Computed values

Compound	System	Method	Remark	Result
uncovered GaAs(110) surface	reaction SiH3(NiPr2) → SiH3* + NiPr2* (dissociative adsorption), cell cross-section 1.35 nm² parallel to the surface	rev-vdW-DF2//r²SCAN+rVV10	r2SCAN+rVV10 missed its lab check on barriers; a higher saddle may lie on the way	Ea from the adsorbed state 1.44 eV; apparent barrier referenced to separated reactants 0.73 eV; energy barrier of the reverse step 0.94 eV; effective energy barrier (largest climb from any state to any later state on the path) 1.44 eV
Ga2O3 (amorphous)	O atom (bonded to 3 Ga at 1.87 to 1.96 Å), defect-free quenched configuration #5	LAK on r²SCAN geometries	such values missed their lab check; a learned potential made the glass	NQCC C_Q for ¹⁷O 4.87 MHz
2H-AlN	Cr atom occupying an Al lattice site (Cr_{Al}), neutral defect with 3 unpaired electrons, directionally averaged	r²SCAN + T-matrix and Boltzmann transport	this method missed its lab check; leaves out scattering by the defect's spin or reorientation	κ_lat(300 K) at a defect concentration of 1×10¹⁷ cm⁻³ 343 W/m-K; κL at 300 K with 1 × 10¹⁸ defects/cm³ 333 W/m-K; phonon contribution to the thermal conductivity at 300 K with 1 × 10¹⁹ defects per cm³ 274 W/m-K; kph (300 K, defect conc. 1e20 cm⁻³) 144 W/m-K; lattice thermal conductivity (LTC) with 1 × 10^21 defects/cm^3 at T = 300 K 46.6 W/m-K
P on Si's site with added H near the interface of HfSiO4 on Si(001)	3.2 Å into the Si from interface 1, the upper (001) face of Si against HfSiO4	r2SCAN	one site in one model; its depth differs with its charge; not checked against measurements	hydrogen binding energy (positive when bound, relative to the free atom) for a charge-conserving reaction at q = +1 1.04 eV; energy gained on binding a free hydrogen atom when the Fermi level lies at the valence band maximum of silicon 2.14 eV
gaseous Mg(OH)(acac)	name: (acetylacetonato)(hydroxo)magnesium	binary-encounter-Bethe (BEB) theory on G0W0 levels//ωB97X-D3(BJ)	not checked against measurements	total electron impact ionisation cross-section at 70 eV 19.8 Å²; total electron impact ionisation cross-section at 100 eV 19.6 Å²; total electron impact ionisation cross-section at 200 eV 15.9 Å²; total electron impact ionisation cross-section at 500 eV 9.55 Å²; total electron impact ionisation cross-section at 1000 eV 5.84 Å²
an O vacancy near the interface of Al2O3 on In-terminated InP(001)	5.8 Å into the amorphous Al2O3 from interface 1, the upper cation-terminated (001) face of InP against Al2O3, at a site bonded to 3 Al	TASK	one site in one model; a metastable level in HSE06; the same calculation in HSE06 missed its lab check	Fermi level position above the InP VBM where the stable charge state changes between +1 and 0 1.68 eV
H–Si(100)(2×1) with one Si–H bond per dimer atom	gain peak (mostly the N-C stretch of CH3 bonded to N) in the infrared difference spectrum (after less before, reacting groups only, field normal to the surface, 20 cm-1 line width) of the step Si-H* + Hf(NEtMe)4 → Si-NEtMe* + HfH(NEtMe)3, cell covering 1.2 square nanometres	r²SCAN+rVV10	the product may have lower forms	harmonic frequency 1017 cm^-1
polar orthorhombic (space group No. 29) Hf0.5Zr0.5O2 co-substituted with Gd (6.25% of cation sites) and Si (3.12% of cation sites) plus compensating O-site vacancies (1.56% of O sites)	relaxed lattice parameters and positions (zero stress), one Zr15Hf14Gd2SiO63 SQS, no configurational averaging	PBEsol	not checked against measurements	arithmetic mean of the Voigt and Reuss bulk moduli 195 GPa; G_VRH 88 GPa
aqueous conversion of [Hg(C2H4NO2)2(H2O)2] (distorted octahedral, singlet, ligand bound by 2 amine N and 2 carboxyl O) to [Hg(C2H4NO2)2(H2O)] (seesaw, singlet, ligand bound by 2 amine N and 1 carboxyl O)	balanced by liquid water; ligand, in any protonation state: glycinate	r²SCAN-D4/SMD//B3LYP-D4 with no outer waters	not checked against measurements	ΔG°(25 °C) -0.4 kJ mol⁻¹
substrate-free HfO2 film 6 cation layers thick, cut parallel to the (101) plane of the tetragonal P42/nmc crystal	indexed on a 3.6 × 3.6 × 5.2 Å cell, with 2 H2O taken up on each face, doped with 2 Gd for Hf and 1 O vacancy per 45 Å² cell, dopants in the outermost cation layer at the face with the lower vacuum level before doping	PBEsol on r²SCAN+rVV10 geometries	not checked against measurements; includes the doped film's leaving its phase; sensitive to the arrangement of H	doping-induced change in the vacuum-level step (face with the higher undoped vacuum level minus face with the lower) 2.93 eV
a free-standing (101) film of 6 cation layers cut from tetragonal (P42/nmc) Hf0.5Zr0.5O2	indexed on a 3.6 × 3.6 × 5.2 Å cell, Hf and Zr in alternate planes, with 2 H2O taken up on each face, doped with 1 Ge for Hf per 45 Å² cell, dopants in the outermost cation layer at the face with the higher vacuum level before doping	r²SCAN+rVV10	not checked against measurements; sensitive to the arrangement of H	mean change on doping in the bond vectors of cation layer 1, counted from the face with the higher vacuum level before doping 0.23 Å; mean change on doping in the bond vectors of cation layer 2, counted from the face with the higher vacuum level before doping 0.12 Å; mean change on doping in the bond vectors of cation layer 3, counted from the face with the higher vacuum level before doping 0.04 Å; mean change on doping in the bond vectors of cation layer 4, counted from the face with the higher vacuum level before doping 0.01 Å; mean change on doping in the bond vectors of cation layer 5, counted from the face with the higher vacuum level before doping 0.01 Å; mean change on doping in the bond vectors of cation layer 6, counted from the face with the higher vacuum level before doping 0.01 Å
Ga-site Sn near the a-HfO2/a-InGaZnO4 interface	in the amorphous InGaZnO4, 1.1 Å away from interface 1	HSE06	one site in one model; shallow levels aren't counted; a lower state of another sort isn't counted	thermodynamically stable charge state for all Fermi levels in the gap of amorphous InGaZnO4 1 e
RhCl(PF3)2* → RhCl(PF3)* + PF3* on Rh(211) precovered with 11.2 B atoms/nm²	1.78 nm² of surface per periodic cell	rev-vdW-DF2	the surface itself rearranges	stretched Rh-P bond length in the TS geometry (bond breaking) 3.32 Å; magnitude of the imaginary vibrational wavenumber at the saddle point, slab kept rigid 31 cm^-1; Q_ads^TS (Bader, net) -0.58 e; ΔE_ZPE‡ for the forward reaction -0.02 eV
amorphous InGaZnO4 with 6.9 OH per nm²	band of the twist of CH2 bonded to C and N (mixed with the rock of CH3 bonded to C; the lower in wavenumber of 2 such; one mode per cell) at the reacting site before the step O-SiH2(NEt2)* + H2O → O-SiH2(OH)* + HNEt2 (earlier: SiH2(NEt2)2 binds at O-H and loses NEt2 as HNEt2), 1.2 nm² cell	PBEsol	not checked against measurements; one small patch, and a learned potential made the glass; rough, from few k-points	integrated IR absorption intensity per cell, summed over both in-plane polarisations 7.5 km/mol
amorphous In-Ga oxide (In:Ga = 1:5)	O atom (bonded to 1 In and 2 Ga; 3.25 Å from the defect) at interstitial H (charge +1; as a hydroxyl; nearest metals Ga at 2.4 Å, Ga at 2.6 Å, Ga at 2.7 Å, In at 2.8 Å and In at 2.9 Å)	HSE06 on r²SCAN geometries	such values missed their lab check; a learned potential made the glass	NQCC C_Q for ¹⁷O 5.22 MHz
amorphous InGaZnO_x (In/Ga/Zn molar ratio 2/1/1)	Zn atom (bonded to 4 O; 3.81 Å from the defect) at an O vacancy (charge 0; the missing O was bonded to 3 In and 1 Zn; nearest metals Zn at 1.5 Å, In at 2.1 Å, In at 2.1 Å, In at 2.6 Å and In at 3.5 Å)	r2SCAN	not checked against measurements; a learned potential made the glass; it may ionize in a larger cell; with the core hole its sign may differ	initial-state contribution to the Zn 1s binding energy shift from the average over Zn atoms in the defect-free film -0.44 eV; change in the atom's initial-state Zn 1s binding energy on introducing the defect -0.03 eV
Ni_ad on free-standing 1L 2H-WS2 at ε_biax = −2%	-	HSE06	such values missed their lab check	donor level (+/0) above Ev 0.79 eV; donor level (+/0) below Ec 1.76 eV; charge-state transition energy E(+1/0) on the absolute vacuum scale -5.24 eV; acceptor level (0/-) above Ev 2.80 eV; acceptor level (0/-) below Ec -0.25 eV; charge-state transition energy E(0/-1) on the absolute vacuum scale -3.24 eV
surface reaction IrF6_ads → IrF5_ads + F_ads on Ir(211) with 5.5 × 10¹⁴ cm⁻² of preadsorbed H	1.09 nm² of surface per periodic cell	harmonic transition-state theory on RPBE//rev-vdW-DF2	may be too fast, as any rise to the separated fragments isn't counted	log10 of the forward rate coefficient in s⁻¹ at 200 °C 8.3; log10 of the forward rate coefficient in s⁻¹ at 300 °C 9.0; log10 of the forward rate coefficient in s⁻¹ at 400 °C 9.5; log10 of the reactive sticking probability at 300 °C, assuming no blocking by the layer -0.3
alpha-cristobalite SiO2 (101) surface carrying 4.9 × 10¹⁴ single silanols/cm²	band of the Si-O stretch of OH bonded to Si (mixed with the motion of the slab's own bonds; bend of OH bonded to Si; the higher in wavenumber of 2 such; 6 modes per cell) at the reacting site before the step O-MoOCl3* + H2O → O-MoOCl2(OH)* + HCl (earlier: MoOCl4 binds at O-H and loses Cl as HCl), cell covering 1.6 square nanometres	PBEsol	such values missed their lab check in r2SCAN+rVV10	intensity-weighted band centre (harmonic) 957 cm^-1
hydroxylated wurtzite ZnO(0001) surface with 5.6 OH per nm² in bridge sites	C atom (bonded to H and 2 C) of intact adsorbed hexafluoroacetylacetone (enol), coverage = 0.92/nm2	HSE06 ΔSCF on r²SCAN+rVV10 geometries	not checked against measurements; the slab has an unscreened polarization field; a bond of the surface opens	C 1s binding energy shift vs. C bound to H and 2 C in gaseous hexafluoroacetylacetone -4.42 eV
bare Al(111)	ordered monolayer of the phosphonic acid C4H11O3P (R-PO(OH)2 → RPO3* + H2, R = butyl), 3.63 molecules per nm², 1 per cell	rev-vdW-DF2	-	gauche defect count of the molecular tails 0 per cell; average number of bonds between adsorbate and surface, Nb 3 per molecule; bond length ⟨r(O_mol–Al_surf)⟩ 1.85 Å
gas-phase redistribution reaction AlHCl2 + AlH3 → 2 AlH2Cl	-	r²SCAN-D4//ωB97X-D3(BJ)	not checked against measurements	enthalpy of reaction at 298 K -5.9 kJ mol⁻¹
AlH2I–H bond-breaking step AlH3I* → AlH2I* + H* on Al-terminated D023-ZrAl3(110)	-	harmonic transition-state theory on rev-vdW-DF2	this method missed its lab check on barriers	log10 of the forward rate coefficient in s⁻¹ at 200 °C 12.2; log10 of the forward rate coefficient in s⁻¹ at 300 °C 12.4; log10 of the forward rate coefficient in s⁻¹ at 400 °C 12.5; log10 of the backward rate constant in site⁻¹ s⁻¹ at 300 °C and unit coverages 10.5
Pb(SO4)2(H2O)3²⁻ (aq)	roughly square pyramidal, singlet, ligand bound by 2 sulfuryl O; ligand, in any protonation state: sulfate	B3LYP-D4/C-PCM with no outer waters	-	O–H distance for the bond involving the most positive hydrogen atom 0.970 Å; zero-point vibrational energy (ZPVE) 281.6 kJ mol⁻¹; coordination number of the Pb center 5